First-principles data

Calculations on a Fe adatom on Pd(111) with r2SCAN+rVV10 (remark: this method missed its lab check on barriers; the slab's magnetism may be an artefact) yield a hopping diffusion barrier in the easiest direction of 0.141 eV.